First-principles data

monoclinic ordered NiSi0.25Ge0.75 (#6), (100) in-plane biaxial strain of -2.4%
functional: r2SCAN
a-axis lattice constant: 5.428 Å
b-axis length: 3.315 Å
length of lattice vector c: 5.624 Å
mass density: 7.889 g/cm^3
mean nearest-neighbour distance: 2.306 Å
min. Si–1NN distance: 2.256 Å

cubic CoNiSi (#216)
functional: LDA
volume per atom: 11.9 Å³/atom